KBa<sub>2</sub>O(AsO<sub>4</sub>) (space group I4/mcm, tetragonal), (1 1 2) face; r²SCAN; VBM depth below vacuum: 2.47 eV
Sr<sub>3</sub>Ru<sub>5</sub>O<sub>15</sub>(O<sub>2</sub>) (space group P-1, triclinic), (0 0 1) face; r²SCAN; VBM depth below vacuum: 4.81 eV
Li<sub>10</sub>Mg<sub>3</sub>Zn<sub>7</sub>N<sub>10</sub> (space group P-4m2, tetragonal), (1 0 0) face; r²SCAN; VBM depth below vacuum: 3.64 eV
Ruddlesden-Popper Ba2SnO4 (space group I4/mmm), (001) surface; r²SCAN; VBM depth below vacuum: 3.84 eV
RbGaSe2 (space group I4/mcm), (110) surface; r²SCAN; VBM depth below vacuum: 3.31 eV
ThPaSe<sub>4</sub> (space group P2/m, monoclinic), (0 0 1) face; r2SCAN+D4; VBM depth below vacuum: 5.06 eV
Cu<sub>3</sub>TaSe<sub>2</sub>S<sub>2</sub> (space group Pmn2<sub>1</sub>, orthorhombic), (0 1 0) face; r²SCAN; VBM depth below vacuum: 5.33 eV
LaOI (lanthanum oxyiodide) (space group P4/nmm, tetragonal), (0 0 1) face; r²SCAN; VBM depth below vacuum: 6.84 eV
Al<sub>4</sub>Mo<sub>2</sub>O<sub>9</sub> (space group P-3c1, trigonal), (01-12) face; r2SCAN+U; VBM depth below vacuum: 5.38 eV
CaY3ZnInSe8 (space group Pmn21), (010) surface; r2SCAN+rVV10; VBM depth below vacuum: 6.05 eV
Sm<sub>2</sub>O<sub>3</sub> (samarium oxide) (space group Ia-3, cubic), (1 1 1) face; r²SCAN (remark: 4f levels left out); VBM depth below vacuum: 5.46 eV
LaTaON<sub>2</sub> (lanthanum tantalum oxynitride) (space group Pna2<sub>1</sub>, orthorhombic), (0 1 0) face; r²SCAN; VBM depth below vacuum: 4.95 eV
LiGaSe<sub>2</sub> (lithium gallium selenide) (space group Pmc2<sub>1</sub>, orthorhombic), (0 1 0) face; r2SCAN+rVV10; VBM depth below vacuum: 5.50 eV
InGa2AlO6 (space group C2/m), (100) surface; GGA-PBEsol; VBM depth below vacuum: 6.72 eV
Ca2CuCl5 (space group P-1), (001) surface; r2SCAN+rVV10; VBM depth below vacuum: 5.99 eV
Be3WN4 (space group Pmn21), (010) surface; r²SCAN; VBM depth below vacuum: 6.26 eV
Ba<sub>2</sub>CuGaS<sub>4</sub> (space group I-4, tetragonal), (1 0 0) face; r²SCAN; VBM depth below vacuum: 4.60 eV
ScTe3 (space group P-3m1), (0001) surface; r2SCAN+D4; VBM depth below vacuum: 5.69 eV
CaFeO2 (space group R-3m), (10-14) surface; r²SCAN; VBM depth below vacuum: 2.21 eV
GeSeS (space group P-1, triclinic), (1 0 0) face; r2SCAN+D4; VBM depth below vacuum: 6.25 eV
BaSrGeSi<sub>3</sub> (space group Pnma, orthorhombic), (0 0 1) face; r²SCAN; VBM depth below vacuum: 3.33 eV
Ca2Ag2Bi2Ge2(OH)2Se7 (space group P21/m), (001) surface; r2SCAN+rVV10; VBM depth below vacuum: 1.42 eV
CuBe4AlO6 (space group R-3m), (01-12) surface; r2SCAN+U; VBM depth below vacuum: 5.02 eV
CuCo<sub>2</sub>O<sub>3</sub>(OH) (space group P2<sub>1</sub>/m, monoclinic), (0 0 1) face, NM calculation; r2SCAN+U; VBM depth below vacuum: 4.57 eV
zinc-blende germanium carbide, (2 1 0) face; r²SCAN; VBM depth below vacuum: 5.00 eV
Ca2Zr3O8 (space group P-1), (201) surface; r²SCAN; VBM depth below vacuum: 6.12 eV
NaLiSc<sub>2</sub>Te<sub>4</sub> (space group P-3m1, trigonal), (0001) face; r2SCAN+rVV10; VBM depth below vacuum: 3.42 eV
Be<sub>2</sub>OS (space group I-42d, tetragonal), (1 0 2) face; r²SCAN; VBM depth below vacuum: 6.43 eV
LiMgB15C3N12 (space group P-3), (0001) surface; r²SCAN; VBM depth below vacuum: 2.35 eV
Cu2V2O7 (space group P-1), (1-10) surface; r2SCAN+U; VBM depth below vacuum: 7.69 eV
gamma′-vanadium pentoxide, (1 0 0) face; r²SCAN; VBM depth below vacuum: 8.39 eV
Ba<sub>2</sub>Si<sub>3</sub>O<sub>8</sub> (dibarium trisilicate) (space group P2<sub>1</sub>/c, monoclinic), (0 0 1) face; r²SCAN; VBM depth below vacuum: 4.74 eV